First-principles data

extra Ag atom in amorphous SiOₓ with x = 1.5, charge state +1, averaged over cells | RPA on r²SCAN's orbitals (remark: not checked against measurements; the glass is a bond-switching model; from 1 of 2 cells) | Δ(migration barrier) vs r2SCAN, 10 Å from the lowest-energy site -0.06 eV